Simulation summary

the reaction Mo(CH3C(CH2)(CH3)N)* → Mo* + CH3C(CH2)(CH3)N* on Mo(321) by harmonic transition-state theory on rev-vdW-DF2 (remark: this method missed its lab check on barriers; an earlier saddle may be higher) -> log10 kf(200 °C) in s⁻¹ 4.9, log10 kf(300 °C) in s⁻¹ 6.5, log10 kf(400 °C) in s⁻¹ 7.5, log10 of the backward rate constant in site⁻¹ s⁻¹ at 300 °C and unit coverages 5.3
H2O* dissociation to OH* + H* on O/Ru(0001) with 7.9 O atoms/nm², cell cross-section 1.02 nm^2 by harmonic transition-state theory on rev-vdW-DF2 (remark: this method missed its lab check on clean surfaces' barriers) -> log10 kf(200 °C) in s⁻¹ 3.1, log10 kf(300 °C) in s⁻¹ 4.8, log10 kf(400 °C) in s⁻¹ 6.0, log10 of the backward rate constant in site⁻¹ s⁻¹ at 300 °C and unit coverages 8.5, log10 of the reactive sticking coefficient at 300 °C, neglecting site blocking by the layer -5.0
the reaction IrCp(CO)2* → IrCp(CO)* + CO* on Ir(211) by harmonic transition-state theory on RPBE//rev-vdW-DF2 (remark: a pose with a barely broken bond is lower; it probably has a faster way to split) -> log10 kf(200 °C) in s⁻¹ 12.9, log10 kf(300 °C) in s⁻¹ 13.0, log10 kf(400 °C) in s⁻¹ 13.0
the reaction SiBr3CH3* → SiBr3* + CH3* on Si-terminated tetragonal MoSi2(112) by harmonic transition-state theory on r2SCAN+rVV10//rev-vdW-DF2 (remark: the same calculation in rev-vdW-DF2 missed its lab check on barriers) -> log10 kf(200 °C) in s⁻¹ -5.5, log10 kf(300 °C) in s⁻¹ -2.2, log10 kf(400 °C) in s⁻¹ 0.1, log10 of the backward rate constant in site⁻¹ s⁻¹ at 300 °C and unit coverages -13.6, log10 of the reactive sticking coefficient at 300 °C -14.6
reaction Al(N(CH3)2)2* + TiCpCl3* → Al(N(CH3)2)2Cl* + TiCpCl2* on Al-terminated Al3Ti(110) by harmonic transition-state theory on rev-vdW-DF2 (remark: this method missed its lab check on barriers) -> log10 of the forward reaction rate per site in s⁻¹ at unit coverages and 200 °C 11.2, log10 of the forward reaction rate per site in s⁻¹ at unit coverages and 300 °C 11.3, log10 of the forward reaction rate per site in s⁻¹ at unit coverages and 400 °C 11.3, log10 of the backward rate constant in site⁻¹ s⁻¹ at 300 °C and unit coverages 2.7